DFT results

| crystal | symmetry | case | method | remark | result |
|---|---|---|---|---|---|
| Mo2Te3S | Cm, No. 8 | two-dimensional (2D) nanosheet, 2 layers thick | vdW-DF-C09 | doubtful | ionization energy 5.33 eV |
| Hf2TiC3 (hafnium titanium carbide) | Immm, No. 71 | (001)-oriented surface, 9.6 Å thick film | DFT (PBEsol) | - | average nearest-neighbor distance 2.159 Å; slab thickness d between the centres of the outermost atoms 7.730 Å; shortest interatomic contact 2.111 Å |
| RuCo5 | P2/m | - | DFT (PBE) | - | formation energy from the elements 0.12 eV atom⁻¹ |
| MoSeTe | P-3m1, No. 164 | two-dimensional (2D) nanosheet, 2 layers thick | HSE06@PBE | - | theoretical Eg^dir 1.863 eV |
| HfSnO4 (hafnium tin oxide) | P21212, No. 18 | - | DFT (PBEsol) | - | theoretical energy gap 3.03 eV |
| Ta2Nb2Mo2C3 (tantalum niobium molybdenum carbide) | C2/m, No. 12 | - | DFT (PBEsol) | - | shortest interatomic contact 2.132 Å |
| SnSiC2 | P3m1 | neutral Si vacancy (site 1 of 3), 36-atom cell | DFT (PBE) | - | average outward relaxation of the first-neighbor shell around the defect 0.469 Å; maximum atomic displacement in the host lattice 0.558 Å |
| Sc8AlInN10 | P4/m | - | DFT (PBE) | - | theoretical energy gap 0.59 eV |